Simulation summary

## monoclinic IGZO [P2/m], rhodium incorporated on the gallium sublattice (Rh_Ga), Ga and Zn ordered in rows, charge 0, spin 1, about Cs symmetry, nucleus: Zn with 4 O at 1.97 to 1.99 Å, 3.36 Å from the atom with the most spin, mean of 2 alike
hybrid DFT (HSE06) results
remark: the isotropic part lacks core polarization
principal ⁶⁷Zn hyperfine value (smallest in size): 1.05 MHz
principal ⁶⁷Zn hyperfine value (middle in size): 1.78 MHz
principal ⁶⁷Zn hyperfine value (largest in size): 2.92 MHz

## Si(111), with one OH on each top Si atom, ordered monolayer of the aminosilane C12H29NSi (O-H* + R-SiMe2(NMe2) → O-SiMe2R* + HNMe2, R = octyl)
optB88-vdW on rev-vdW-DF2 geometries results
remark: not checked against measurements; a small difference, which magnifies errors
reaction energy per added molecule (on going from 2.23 to 2.61 per nm², negative if favourable): -1.8 eV

## O interstitial near the amorphous Al2O3/amorphous In3GaZn2O8 interface, interface 2, 1.4 Å into a-Al2O3, bonds to 1 Al + 2 O (q = +2) and to 3 Al + 1 In (q = -2)
hybrid DFT (HSE06) results
remark: one site in one model; the glass itself may hold the carrier; this method missed its lab check
transition level above valence band of amorphous In3GaZn2O8 (+1/0): 0.17 eV
transition level below conduction band of amorphous In3GaZn2O8 (+1/0): 2.09 eV
transition level above valence band of amorphous Al2O3 (+1/0): 0.61 eV
transition level below conduction band of amorphous Al2O3 (+1/0): 4.83 eV

## reaction Ir(hfac)(CO)2(g) + 5 HCOOH(g) → Ir(s) + 2 CO2(g) + 10 CO(g) + 5/2 H2(g) + 6 HF(g), hfac: hexafluoroacetylacetonate
CCSD(T) with measured sublimation enthalpies results
reaction enthalpy at 298 K: 2.43 eV

## zinc-blende cadmium telluride, vacancy–hydrogen complex (V_Cd–H_i), charge -1, atom: Te with 3 Cd at 2.78 to 2.79 Å, 2.6 Å from the defect
DFT (r2SCAN) results
Bader charge of Te (ground state): -0.54 e
change in the Bader charge of Te (from the perfect crystal): 0.06 e

## cleavage of the Si–O bond by aqueous OH⁻ in the SiF3-OSiH3 cluster model of SiO2, associative pathway, 2 additional explicit waters, etchant concentration 1 mol/L
ωB97M-V/SMD//B3LYP-D4 results
remark: this method missed its lab check
electronic energy of the reactant complex relative to the separated reactants: -17.4 kJ/mol
electronic energy of the first intermediate relative to the separated reactants (adduct): -161.8 kJ/mol
electronic energy of the second transition state relative to the separated reactants (Si-O forms): -133.5 kJ/mol
electronic energy of the second intermediate relative to the separated reactants (adduct): -138.1 kJ/mol
electronic energy of the third transition state relative to the separated reactants (Si-O breaks and 2 H transfers): -87.8 kJ/mol
electronic energy of the product complex relative to the separated reactants: -153.9 kJ/mol

## β-gallium oxide [C2/m], manganese incorporated on the gallium sublattice (Mn_Ga), Ga_oct site, q = +1, 3 unpaired electrons, phonon–free-carrier scattering neglected, directional average
HSE06 (partly with r2SCAN force constants) + T-matrix and Boltzmann transport results
remark: the same calculation in r2SCAN missed its lab check on dopants that give free carriers; the defect's scattering is probably a little low; leaves out scattering by the defect's spin or reorientation
threshold defect concentration (lowering the lattice thermal conductivity at 300 K by 10%): 2.6e+20 cm⁻³

## thermal ALD of ruthenium on Ru(10-11) with ruthenocene as the precursor and O3 as the co-reactant, doses: 10 Pa for 2 s then 100 Pa for 10 s, with 5 s purges
a mean-field microkinetic model on rev-vdW-DF2 (worse than guessing on published processes) results
remark: this model missed its lab check; the model has no sink for the precursor's carbon, so any that stays limits growth; no sign that the precursor is stable; saturation is unsure, as dense layers rebuild the surface; rests on which adsorbates are assumed to crowd each other; the precursor may go on decomposing, so the real window may end far lower; the film may be impure; the window has gaps
highest temperature of the ALD window (scanned from 50 to 400 °C): 400 °C

## amorphous Si2N2O with 1.7 NH2, 3.4 OH and 3.4 NH per nm², reaction NH2* + H2O → OH* + NH3 (surface group's replacement), slab area 1.18 nm² per cell
r2SCAN+rVV10 results
remark: one patch of a glass that a learned potential made
H-N distance at the transition state (a bond that the reaction forms): 1.25 Å
Si-O distance at the transition state (a bond that the reaction forms): 2.12 Å
O-H distance at the transition state (a bond that the reaction breaks): 1.27 Å
Si-N distance at the transition state (a bond that the reaction breaks): 1.82 Å
lower bound on the transition state's imaginary frequency: 1057 cm-1

## hexagonal boron nitride, oxygen–silicon complex (O_N–Si_B), at the measured lattice, charge -1, spin 1/2, about C1 symmetry, nucleus: O with 2 B at 1.39 to 1.40 Å, part of the defect, 2.37 Å from the atom with the most spin
r2SCAN on HSE06 geometries results
remark: this charge is never the stable one; in a test radical the isotropic part was over 25% off the all-electron value
isotropic ¹⁷O hyperfine coupling a: -84.6 MHz
axial ¹⁷O hyperfine coupling b (A∥ = a + 2b): -9.69 MHz

## interstitial H in amorphous Ga-Zn oxide (Ga:Zn = 1:1), mean over samples
HSE06 (relaxed in HSE06) + transition-state theory with r2SCAN prefactors results
remark: a learned potential made the glass; the activation energy is too high, to judge by measurements
log10 of the defect's diffusivity in cm²/s (charge +1, at 100 °C): -16.8
log10 of the defect's diffusivity in cm²/s (charge +1, at 200 °C): -13.6

## *(CH3)3CNH2 → *(CH3)3CNH + *H on PF3*-precovered Mo(110), 3.6 PF3* nm⁻², cell cross-section 1.12 nm^2
harmonic transition-state theory on optB88-vdW//rev-vdW-DF2 results
remark: the same calculation in rev-vdW-DF2 missed its lab check on clean surfaces' barriers; any barrier to entering the layer is left out; may be too fast, as any rise to the separated fragments isn't counted
log10 of the reaction probability per collision from the gas (300 °C, if the layer doesn't block it): 0.0